Within rev-vdW-DF2, the band of the antisymmetric C-H stretch of CH3 bonded to N (the highest in wavenumber of 3 such; 3 modes per cell) at the reacting site after the step Hf-O-H* + SiH(NMe2)3 → Hf-O-SiH(NMe2)2* + HNMe2 (earlier: HfCl4 binds at O-H and loses Cl as HCl, then H2O replaces the grafted group's Cl with OH, releasing HCl (three times)) on (101)-oriented alpha-cristobalite SiO2 with 4.9 Q3 Si-OH surface sites per nm² (supercell cross-section 1.6 nm²) (remark: not checked against measurements; the product may have lower forms) is found to have an infrared intensity (per cell, field normal to the surface) of 3.4 km/mol.
Within r2SCAN+rVV10, the band of the symmetric Si-C stretch of CH3 bonded to Si (one mode per cell) at the reacting site after the step O-H* + SiMe3(NMe2) → O-SiMe3* + HNMe2 on a-HfO2 surface at a coverage of 6.7 OH/nm² (supercell cross-section 1.2 nm²) (remark: not checked against measurements; one small patch, and a learned potential made the glass; the product may have lower forms) is found to have an infrared intensity (per cell, field normal to the surface) of 0.7 km/mol.
Within GGA-PBEsol, the band of the bend of CH bonded to three Si (2 modes per cell) at the reacting site before the step Cl* + H* → HCl(g) (at the two atoms of one dimer (Si-Cl and C-H)) on otherwise clean Si(001)-2×1 (2.4 nm² cell) (remark: not checked against measurements; rough, from few k-points) is found to have an infrared intensity (per cell, summed over both in-plane directions) of 150 km/mol.
Within rev-vdW-DF2, the band of the rock of CH3 bonded to N (the 3rd highest in wavenumber of 3 such; 6 modes per cell) at the reacting site after the step O-H* + Hf(NMe2)4 → O-Hf(NMe2)3* + HNMe2 on Si0.5Ge0.5(100), with OH on each dimer's Si and H on its Ge, on alternate sides of the row (supercell cross-section 1.2 nm²) (remark: not checked against measurements; one random arrangement of the alloy; the product may have lower forms) is found to have an infrared intensity (per cell, field normal to the surface) of 2.0 km/mol.
Within rev-vdW-DF2, the band of the antisymmetric C-H stretch of CH3 bonded to N (the lower in wavenumber of 2 such; 2 modes per cell) at the reacting site before the step N-Hf(NH2)(NEtMe)2* + NH3 → N-Hf(NH2)2(NEtMe)* + HNEtMe (earlier: Hf(NEtMe)4 binds at N-H and loses NEtMe as HNEtMe, then NH3 replaces the grafted group's NEtMe with NH2, releasing HNEtMe) on β-Si3N4(0001) surface terminated with 6.0 NH2 and 6.0 NH per nm² (supercell cross-section 1.5 nm²) (remark: not checked against measurements) is found to have an infrared intensity (per cell, field normal to the surface) of 52 km/mol.
The band of the symmetric C-H stretch of CH3 bonded to C (3 modes per cell) at the reacting site before the step O-SiH2(NHtBu)* + H2O → O-SiH2(OH)* + tBuNH2 (earlier: SiH2(NHtBu)2 binds at O-H and loses NHtBu as tBuNH2) on a-InGaZnO4 surface at a coverage of 6.9 OH/nm² (supercell cross-section 1.2 nm²) was studied in GGA-PBEsol (remark: not checked against measurements; one small patch, and a learned potential made the glass; rough, from few k-points), where its infrared intensity (per cell, summed over both in-plane directions) equals 53 km/mol.
Within GGA-PBEsol, the band of the rock of NH2 bonded to two Ru (2 modes per cell) at the reacting site after the step N2H4 → NH2* + NH2* (N2H4 dissociates at its N-N bond) on Ru(0001) (clean) (supercell cross-section 1.0 nm²) (remark: not checked against measurements; the product may have lower forms) is found to have an infrared intensity (per cell, field normal to the surface) of 0.0 km/mol.
Within rev-vdW-DF2, the band of the symmetric N-H stretch of NH2 bonded to Hf (2 modes per cell) at the reacting site after the step N-H* + N-Hf(NH2)3* → (N)2Hf(NH2)2* + NH3 (earlier: HfCl4 binds at N-H and loses Cl as HCl, then NH3 replaces the grafted group's Cl with NH2, releasing HCl (three times)) on NH2/H-terminated AlN(10-10) (one NH2 on each surface Al, one H on each surface N) (supercell cross-section 0.9 nm²) (remark: not checked against measurements; the product may have lower forms) is found to have an infrared intensity (per cell, field normal to the surface) of 0.0 km/mol.